Computed values

## rhombohedral CoNiSi4 (R-3m), (11-20) facet, film 3.8 angstroms in thickness
GGA-PBEsol results
density of states within about 0.2 eV of the Fermi energy: 0.495 states/eV per atom

## orthorhombic HfZrAs4 (Pmn2_1), (100) facet, film 5.5 angstroms in thickness
vdW-DF-C09 results
density of states within about 0.2 eV of the Fermi energy: 0.428 states/eV per atom

## NiAl, (110)-oriented slab, roughly 14 Å in thickness, outermost Al sites occupied by Fe
vdW-DF-C09 results
density of states within about 0.2 eV of the Fermi energy: 0.646 states/eV per atom
spin polarization near EF: -36.27 %
maximum local spin moment: 2.955 μ_B

## WPb2 (P6222), (0001) surface, 12.7 Å film
GGA-PBE results
density of states within about 0.2 eV of the Fermi energy: 0.832 states/eV per atom

## rock-salt NiO
GGA-PBE results
remark: not the ground state
density of states within about 0.2 eV of the Fermi energy: 0.629 states/eV per atom
mean magnitude of the group velocity on the Fermi surface: 3.424 10⁵ m/s
spin polarization near EF: 1.21 %
maximum local spin moment: 1.331 μ_B
observed: ordered moment = 1.9 μB (for Ni)

## monoclinic IrRhPd2 (C2/m)
LDA results
density of states within about 0.2 eV of the Fermi energy: 1.448 states/eV per atom
mean magnitude of the group velocity on the Fermi surface: 3.443 10⁵ m/s

## rhombohedral PdAu (R-3m), (11-20) facet, film 4.2 angstroms in thickness
GGA-PBEsol results
density of states within about 0.2 eV of the Fermi energy: 1.140 states/eV per atom

## dhcp Pd
GGA-PBE results
density of states within about 0.2 eV of the Fermi energy: 2.118 states/eV per atom
mean magnitude of the group velocity on the Fermi surface: 2.388 10⁵ m/s

## CdGePAs (R3m)
GGA-PBEsol results
density of states within about 0.2 eV of the Fermi energy: 0.198 states/eV per atom

## monoclinic Nb5V2 (C2/m), (100) facet, film 9.3 angstroms in thickness
GGA-PBEsol results
density of states within about 0.2 eV of the Fermi energy: 1.200 states/eV per atom

## hexagonal La3ScGe3 (P-6m2), (11-20) facet, film 4.7 angstroms in thickness
vdW-DF2 results
density of states within about 0.2 eV of the Fermi energy: 0.728 states/eV per atom

## tetragonal W2Ga5 (P4/mbm), (100) facet, film 4.5 angstroms in thickness
GGA-PBE results
density of states within about 0.2 eV of the Fermi energy: 0.406 states/eV per atom

## Ni2GeSi (Pmc21), (010) surface, 5.6 Å film
LDA results
density of states within about 0.2 eV of the Fermi energy: 0.625 states/eV per atom

## rhombohedral GaAl (R-3m), (10-10) facet, film 10.1 angstroms in thickness
optB86b-vdW results
remark: doubtful
density of states within about 0.2 eV of the Fermi energy: 0.349 states/eV per atom

## hexagonal NiFe (P-6m2), (11-20) facet, film 8.6 angstroms in thickness
GGA-PBE results
density of states within about 0.2 eV of the Fermi energy: 0.881 states/eV per atom
maximum local spin moment: 3.098 μ_B

## orthorhombic CoNiGeSi (Pmc2_1), (010) facet, film 5.8 angstroms in thickness
GGA-PBE results
density of states within about 0.2 eV of the Fermi energy: 0.504 states/eV per atom

## orthorhombic Pt2GeSi (Pmma), (100) facet, film 5.0 angstroms in thickness
r²SCAN results
density of states within about 0.2 eV of the Fermi energy: 0.149 states/eV per atom

## Al (Fm-3m), (110) surface, 8.5 Å film
rSCAN results
remark: doubtful
density of states within about 0.2 eV of the Fermi energy: 0.536 states/eV per atom

## CrB-type SrSi, (001) facet, film 6.1 angstroms in thickness
GGA-PBE results
density of states within about 0.2 eV of the Fermi energy: 1.081 states/eV per atom

## orthorhombic TaNbW2Mo2 (Amm2)
GGA-PBE results
density of states within about 0.2 eV of the Fermi energy: 0.481 states/eV per atom

## Heusler FeCo2In, (110) facet, film 6.2 angstroms in thickness
GGA-PBE results
density of states within about 0.2 eV of the Fermi energy: 0.924 states/eV per atom
spin polarization near EF: -54.69 %
maximum local spin moment: 2.731 μ_B

## tetragonal Fe2SeTe (P4/nmm), nanosheet, 2 monolayers
PBE+D3(BJ) results
density of states within about 0.2 eV of the Fermi energy: 0.659 states/eV per atom
spin polarization near EF: 22.45 %
maximum local spin moment: 1.840 μ_B

## tetragonal LaNi2P2 (I4/mmm), (100) facet, film 7.9 angstroms in thickness
LDA results
density of states within about 0.2 eV of the Fermi energy: 0.721 states/eV per atom

## monoclinic GaAl5 (C2/m), (100) facet, film 12.1 angstroms in thickness
GGA-PBE results
remark: doubtful: the k-mesh, or the interpolation on it, may be too coarse
density of states within about 0.2 eV of the Fermi energy: 0.402 states/eV per atom